Computed values

[r2SCAN with semicore states] non-crystalline In-Ga oxide of metal composition In:Ga = 1:2, O atom (bonded to 2 In and 1 Ga at 1.86 to 2.12 Å), defect-free, quenched sample 6 (remark: such values missed their lab check; a learned potential made the glass): ¹⁷O quadrupolar coupling constant C_Q = 5.45 MHz
[LAK on r2SCAN geometries] non-crystalline In-Ga oxide of metal composition In:Ga = 3:1, O atom (bonded to 4 In at 2.08 to 2.31 Å), defect-free, quenched sample 5 (remark: such values missed their lab check; a learned potential made the glass): ¹⁷O quadrupolar coupling constant C_Q = -1.37 MHz
[r2SCAN meta-GGA] In-Ga-Zn oxide (amorphous, 4:2:3 metal atomic ratio), O atom (bonded to 2 In and 1 Ga; to 2 In, 1 Ga and 1 Zn without the defect; 2.51 Å from the defect) at an O vacancy (charge +2; the missing O was bonded to 4 In; nearest metals In at 2.3 Å, In at 2.5 Å, In at 2.6 Å, Zn at 3.2 Å and In at 3.4 Å) (remark: such values missed their lab check; a learned potential made the glass): ¹⁷O quadrupolar coupling constant C_Q = 5.02 MHz, quadrupolar asymmetry parameter ηQ = 0.30
[HSE06 on r2SCAN geometries] amorphous Ga-Zn oxide (Ga:Zn = 1:5), O atom (of a hydroxyl; neighbours Zn at 2.03 Å (which has 4 O), Zn at 2.07 Å (5 O), Zn at 2.24 Å (4 O); H at 0.993 Å; 0.99 Å from the defect) at interstitial H (charge -1; as a hydroxyl; nearest metals Zn at 2.2 Å, Zn at 2.3 Å, Zn at 2.3 Å, Zn at 2.4 Å and Zn at 2.5 Å) (remark: such values missed their lab check; a learned potential made the glass; it may ionize in a larger cell; metals trap two of the electrons, and in HSE06 such forms are almost never as stable as charge +1): ¹⁷O quadrupolar coupling constant C_Q = -4.95 MHz, quadrupolar asymmetry parameter ηQ = 0.49
[LAK on r2SCAN geometries] amorphous In-Ga-Zn oxide (In:Ga:Zn = 5:1:3), O atom (bonded to 2 In and 2 Zn at 1.97 to 2.27 Å), defect-free, quenched sample 6 (remark: such values missed their lab check; a learned potential made the glass): ¹⁷O quadrupolar coupling constant C_Q = 1.99 MHz
[LAK on r2SCAN geometries] In-Ga-Zn oxide (amorphous, 3:2:1 metal atomic ratio), O atom (bonded to 1 Ga and 2 Zn; 2.84 Å from the defect) at interstitial H (charge -1; as H on metal; nearest metals Ga at 1.6 Å, Zn at 1.8 Å, Ga at 2.9 Å, Ga at 3.2 Å and In at 3.4 Å) (remark: such values missed their lab check; a learned potential made the glass; usually not the lowest form at this charge): ¹⁷O quadrupolar coupling constant C_Q = 4.56 MHz
[LAK on r2SCAN geometries] amorphous In-Zn oxide (In:Zn = 1:5), O atom (bonded to 1 In and 3 Zn; 3.14 Å from the defect) at an O vacancy holding two H (charge 0; as two H on metals; the missing O was bonded to 2 In and 2 Zn; nearest metals Zn at 2.1 Å, Zn at 2.1 Å, In at 2.2 Å, In at 2.8 Å and Zn at 3.2 Å) (remark: such values missed their lab check; a learned potential made the glass): ¹⁷O quadrupolar coupling constant C_Q = -1.48 MHz
[r2SCAN with semicore states] amorphous In-Ga-Zn oxide (In:Ga:Zn = 1:1:4), O atom (bonded to 1 In, 1 Ga and 2 Zn at 1.90 to 2.25 Å), defect-free, quenched sample 6 (remark: such values missed their lab check; a learned potential made the glass): ¹⁷O quadrupolar coupling constant C_Q = 3.01 MHz
[r2SCAN with semicore states] amorphous In-Ga-Zn oxide (In:Ga:Zn = 2:1:3), O atom (bonded to 1 In and 2 Zn at 1.90 to 2.08 Å), defect-free, quenched sample 6 (remark: such values missed their lab check; a learned potential made the glass; the sign means little, as η is near 1): ¹⁷O quadrupolar coupling constant C_Q = 3.13 MHz
[HSE06 on r2SCAN geometries] InGaZnO₄ (amorphous), O atom (bonded to 1 In, 1 Ga and 1 Zn; 3.47 Å from the defect) at an O vacancy (charge +2; the missing O was bonded to 2 In and 2 Ga; nearest metals In at 2.2 Å, Ga at 2.3 Å, Ga at 2.4 Å, In at 2.7 Å and Ga at 3.3 Å) (remark: such values missed their lab check; a learned potential made the glass; the sign means little, as η is near 1): ¹⁷O quadrupolar coupling constant C_Q = -4.56 MHz
[r2SCAN meta-GGA] amorphous In-Ga-Zn oxide (In:Ga:Zn = 2:3:1), O atom (bonded to 1 In, 1 Ga and 1 Zn; 2.60 Å from the defect) at interstitial H (charge +1; as a hydroxyl; nearest metals Ga at 2.6 Å, Ga at 2.6 Å, In at 2.7 Å, Zn at 2.8 Å and Ga at 2.8 Å) (remark: such values missed their lab check; a learned potential made the glass; includes a lasting rearrangement of the glass): ¹⁷O quadrupolar coupling constant C_Q = 4.12 MHz, quadrupolar asymmetry parameter ηQ = 0.18
[r2SCAN meta-GGA] non-crystalline Ga-Zn oxide of metal composition Ga:Zn = 5:1, O atom (bonded to 3 Ga; to 2 Ga without the defect; 2.56 Å from the defect) at an O vacancy with one H 2.1 Å away (charge -1; as H on metal; the missing O was bonded to 3 Ga; the metals nearest to the vacant site are Ga at 1.5 Å, Ga at 1.6 Å, Ga at 2.1 Å, Ga at 3.2 Å and Zn at 3.3 Å) (remark: such values missed their lab check; a learned potential made the glass; metals trap two of the electrons): ¹⁷O quadrupolar coupling constant C_Q = 5.08 MHz, quadrupolar asymmetry parameter ηQ = 0.07
[LAK on r2SCAN geometries] In-Ga-Zn oxide (amorphous, 1:3:2 metal atomic ratio), O atom (bonded to 2 Ga and 1 Zn; 3.56 Å from the defect) at an O vacancy holding one H (charge +1; as H on metal; the missing O was bonded to 1 Ga and 3 Zn; nearest metals Zn at 1.9 Å, Zn at 1.9 Å, Ga at 2.4 Å, Zn at 3.0 Å and Ga at 3.4 Å) (remark: such values missed their lab check; a learned potential made the glass): ¹⁷O quadrupolar coupling constant C_Q = -4.08 MHz
[LAK on r2SCAN geometries] non-crystalline In-Zn oxide of metal composition In:Zn = 1:3, O atom (bonded to 2 In and 2 Zn; 3.23 Å from the defect) at an O vacancy (charge 0; the missing O was bonded to 1 In and 3 Zn; nearest metals In at 1.7 Å, Zn at 1.8 Å, Zn at 2.1 Å, Zn at 2.5 Å and In at 3.3 Å) (remark: such values missed their lab check; a learned potential made the glass; it may ionize in a larger cell; the sign means little, as η is near 1): ¹⁷O quadrupolar coupling constant C_Q = 2.09 MHz
[HSE06 on r2SCAN geometries] amorphous In-Ga-Zn oxide (In:Ga:Zn = 4:1:1), O atom (bonded to 4 In; 3.57 Å from the defect) at an O vacancy (charge 0; the missing O was bonded to 3 In; nearest metals In at 1.5 Å, In at 2.3 Å, In at 2.8 Å, In at 3.8 Å and In at 3.9 Å) (remark: such values missed their lab check; a learned potential made the glass; includes a lasting rearrangement of the glass): ¹⁷O quadrupolar coupling constant C_Q = -1.51 MHz
[r2SCAN meta-GGA] non-crystalline In-Ga oxide of metal composition In:Ga = 2:1, O atom (bonded to 1 In and 3 Ga; to 1 In and 2 Ga without the defect; 3.24 Å from the defect) at an O vacancy holding one H (charge -1; as H on metal; the missing O was bonded to 2 In and 1 Ga; nearest metals Ga at 1.5 Å, In at 2.0 Å, In at 2.6 Å, In at 3.2 Å and Ga at 3.2 Å) (remark: such values missed their lab check; a learned potential made the glass; it may ionize in a larger cell; metals trap two of the electrons, and in HSE06 such forms are almost never as stable as charge +1): ¹⁷O quadrupolar coupling constant C_Q = 3.34 MHz, quadrupolar asymmetry parameter ηQ = 0.28
[r2SCAN with semicore states] non-crystalline In-Zn oxide of metal composition In:Zn = 1:1, O atom (bonded to 2 In and 2 Zn at 1.88 to 2.26 Å), defect-free, quenched sample 7 (remark: such values missed their lab check; a learned potential made the glass): ¹⁷O quadrupolar coupling constant C_Q = 2.27 MHz
[HSE06 on r2SCAN geometries] non-crystalline In-Zn oxide of metal composition In:Zn = 5:1, O atom (bonded to 3 In and 1 Zn; 3.14 Å from the defect) at an O vacancy with one H 4.1 Å away (charge +1; as H on metal; the missing O was bonded to 4 In; the metals nearest to the vacant site are In at 2.2 Å, In at 2.3 Å, In at 2.5 Å, In at 2.7 Å and Zn at 2.9 Å) (remark: such values missed their lab check; a learned potential made the glass): ¹⁷O quadrupolar coupling constant C_Q = 2.58 MHz
[r2SCAN with semicore states] In-Ga-Zn oxide (amorphous, 1:4:1 metal atomic ratio), O atom (bonded to 1 In and 2 Ga at 1.91 to 2.12 Å), defect-free, quenched sample 8 (remark: such values missed their lab check; a learned potential made the glass): ¹⁷O quadrupolar coupling constant C_Q = 3.62 MHz
[r2SCAN meta-GGA] In-Ga-Zn oxide (amorphous, 3:1:2 metal atomic ratio), O atom (bonded to 1 Ga and 2 Zn; 3.64 Å from the defect) at interstitial H (charge -1; as a hydroxyl; nearest metals Ga at 2.6 Å, In at 2.7 Å, In at 2.7 Å, Zn at 2.8 Å and Zn at 2.8 Å) (remark: such values missed their lab check; a learned potential made the glass; metals trap two of the electrons, and in HSE06 such forms are almost never as stable as charge +1; includes a lasting rearrangement of the glass): ¹⁷O quadrupolar coupling constant C_Q = 4.82 MHz, quadrupolar asymmetry parameter ηQ = 0.21
[LAK on r2SCAN geometries] In-Ga-Zn oxide (amorphous, 2:1:1 metal atomic ratio), O atom (bonded to 3 In and 1 Ga; 3.62 Å from the defect) at an O vacancy with one H 2.1 Å away (charge -1; as H on metal; the missing O was bonded to 2 In and 1 Ga; the metals nearest to the vacant site are Ga at 1.5 Å, In at 1.7 Å, In at 2.3 Å, Ga at 3.8 Å and In at 3.9 Å) (remark: such values missed their lab check; a learned potential made the glass; metals trap two of the electrons, and in HSE06 such forms are almost never as stable as charge +1): ¹⁷O quadrupolar coupling constant C_Q = 2.78 MHz
[LAK on r2SCAN geometries] non-crystalline Ga-Zn oxide of metal composition Ga:Zn = 2:1, O atom (bonded to 2 Ga and 1 Zn at 1.84 to 2.10 Å) (the higher in coupling of 2 such), defect-free, quenched sample 6 (remark: such values missed their lab check; a learned potential made the glass): ¹⁷O quadrupolar coupling constant C_Q = 4.24 MHz
[r2SCAN with semicore states] non-crystalline Ga-Zn oxide of metal composition Ga:Zn = 1:2, O atom (bonded to 1 Ga and 3 Zn at 1.89 to 2.04 Å), defect-free, quenched sample 6 (remark: such values missed their lab check; a learned potential made the glass): ¹⁷O quadrupolar coupling constant C_Q = -2.85 MHz
[r2SCAN with semicore states] In-Ga-Zn oxide (amorphous, 5:1:6 metal atomic ratio), O atom (bonded to 2 In and 2 Zn at 2.00 to 2.34 Å), defect-free, quenched sample 6 (remark: such values missed their lab check; a learned potential made the glass; the sign means little, as η is near 1): ¹⁷O quadrupolar coupling constant C_Q = -2.68 MHz
[r2SCAN with semicore states] non-crystalline Ga-Zn oxide of metal composition Ga:Zn = 1:1, O atom (bonded to 2 Ga and 1 Zn at 1.83 to 1.91 Å), defect-free, quenched sample 7 (remark: such values missed their lab check; a learned potential made the glass): ¹⁷O quadrupolar coupling constant C_Q = 5.91 MHz
[LAK on r2SCAN geometries] non-crystalline In-Ga oxide of metal composition In:Ga = 1:5, O atom (bonded to 1 In and 2 Ga; 3.80 Å from the defect) at interstitial H (charge +1; as a hydroxyl; nearest metals Ga at 2.5 Å, Ga at 2.6 Å, In at 2.8 Å, Ga at 2.8 Å and Ga at 2.8 Å) (remark: such values missed their lab check; a learned potential made the glass; includes a lasting rearrangement of the glass): ¹⁷O quadrupolar coupling constant C_Q = 4.78 MHz
[r2SCAN meta-GGA] amorphous In-Zn oxide (In:Zn = 2:1), O atom (bonded to 4 In; 2.89 Å from the defect) at an O vacancy holding one H (charge +1; as H on metal; the missing O was bonded to 1 In and 2 Zn; nearest metals Zn at 1.9 Å, In at 1.9 Å, Zn at 2.4 Å, In at 3.4 Å and In at 3.5 Å) (remark: such values missed their lab check; a learned potential made the glass): ¹⁷O quadrupolar coupling constant C_Q = 1.15 MHz, quadrupolar asymmetry parameter ηQ = 0.33
[r2SCAN with semicore states] amorphous Ga2O3, O atom (bonded to 3 Ga at 1.82 to 1.98 Å), defect-free, quenched sample 8 (remark: such values missed their lab check; a learned potential made the glass): ¹⁷O quadrupolar coupling constant C_Q = 5.79 MHz
[r2SCAN with semicore states] In-Ga-Zn oxide (amorphous, 10:1:1 metal atomic ratio), O atom (bonded to 4 In at 2.17 to 2.28 Å), defect-free, quenched sample 6 (remark: such values missed their lab check; a learned potential made the glass): ¹⁷O quadrupolar coupling constant C_Q = -2.00 MHz
[LAK on r2SCAN geometries] In-Ga-Zn oxide (amorphous, 3:1:1 metal atomic ratio), O atom (neighbours Ga at 1.88 Å (which has 5 O), Zn at 1.95 Å (4 O), In at 2.11 Å (6 O); 2.21 Å from the defect) at an O vacancy (charge +2; the missing O was bonded to 1 In and 2 Ga; nearest metals Ga at 2.1 Å, Ga at 2.2 Å, In at 2.8 Å, In at 3.4 Å and In at 3.5 Å) (remark: such values missed their lab check; a learned potential made the glass): ¹⁷O quadrupolar coupling constant C_Q = -2.97 MHz, quadrupolar asymmetry parameter ηQ = 0.68
[HSE06 on r2SCAN geometries] In₂O₃ (amorphous), O atom (bonded to 4 In; 3.84 Å from the defect) at an O vacancy holding one H (charge -1; as H on metal; the missing O was bonded to 3 In; nearest metals In at 1.7 Å, In at 1.9 Å, In at 2.2 Å, In at 3.3 Å and In at 3.7 Å) (remark: such values missed their lab check; a learned potential made the glass; the structure isn't a minimum in HSE06; it may ionize in a larger cell; metals trap two of the electrons, and in HSE06 such forms are almost never as stable as charge +1): ¹⁷O quadrupolar coupling constant C_Q = -2.10 MHz